According to GLLB-SC, a 2D sheet of lithium bismuth bromide (LiBiBr4) has an effective mass of electrons of 0.43 mₑ. According to DFT (r2SCAN), rhombohedral B5P3N2 (space group R3m) has an effective mass of electrons of 0.43 mₑ. At the DFT-PBE level, cubic Si5Ge3 (space group P-43m) ((111) biaxial strain, ε = -1.2%) shows an effective mass of electrons of 0.32 mₑ. According to DFT-PBE, GaAlAs2 (space group P3m1) (at 0.5 GPa) has an effective mass of electrons of 0.06 mₑ. At the rev-vdW-DF2 level, Pb2CdI6 (space group P3m1) shows an effective mass of electrons of 0.61 mₑ. According to DFT-PBEsol, Al4PAs2Sb (space group P3m1) has an effective mass of electrons of 0.21 mₑ. According to RPBE, orthorhombic sodium lithium sulfide (Na2LiS3) (space group Amm2) ((001) biaxial strain, ε = +2%) has an effective mass of electrons of 0.37 mₑ. According to DFT-PBEsol, trigonal titanium oxide (TiO2) (space group P3221) has an effective mass of electrons of 1.15 mₑ. Experiment gives TiO2 (anatase, I41/amd) an electron mass of 1 m_e (smallest effective mass, slightly oxygen-deficient).